First-principles data

rev-vdW-DF2 gives Mg1 Mo2 Si2 (P4/mbm) a N(E) within ~0.2 eV of EF of 0.229 states/eV per atom.

DFT-LDA predicts that the (100) surface of NiTi (Pnma) (10.2 Å film) has a N(E) within ~0.2 eV of EF of 1.144 states/eV per atom.

hybrid DFT (HSE06) gives the (11-20) surface of 6R-CaSi2 (R-3m) (7.7 Å film) a N(E) within ~0.2 eV of EF of 0.168 states/eV per atom.

HSE03 gives CoNbGe2 (P4/nmm) a N(E) within ~0.2 eV of EF of 0.351 states/eV per atom.

OFR2 predicts that Cs3 Se2 Te2 (P-1) has a N(E) within ~0.2 eV of EF of 0.206 states/eV per atom.

DFT (PBEsol) predicts that Au2 Ge1 Sb1 (Pmmn) has a N(E) within ~0.2 eV of EF of 0.404 states/eV per atom.

r2SCAN-L gives NbWB (Cmcm) a N(E) within ~0.2 eV of EF of 0.320 states/eV per atom.

DFT (r2SCAN) predicts that Hf1 N5 Ti4 (I4/mmm) has a N(E) within ~0.2 eV of EF of 0.411 states/eV per atom.

r2SCAN+rVV10 predicts that the (110) surface of HfTiCu (P4/nmm) (6.5 Å film) has a N(E) within ~0.2 eV of EF of 1.321 states/eV per atom.

r2SCAN+D3(BJ) gives Ge2 Nb3(100) surface (P4/mbm) (3.4 Å film) a N(E) within ~0.2 eV of EF of 0.941 states/eV per atom.

hybrid DFT (HSE06) gives In1 Pt5(010) surface (Cmmm) (6.0 Å film) (remark: doubtful) a N(E) within ~0.2 eV of EF of 0.522 states/eV per atom.

DFT (r2SCAN) gives Al1 Co1 Rh2 (Fm-3m) (remark: doubtful: the run may have ended in a false, metastable or unconverged electronic or spin state) a N(E) within ~0.2 eV of EF of 0.972 states/eV per atom, an average electron speed at the Fermi level of 1.654 10⁵ m/s and a degree of spin polarisation around EF of -80.34 %.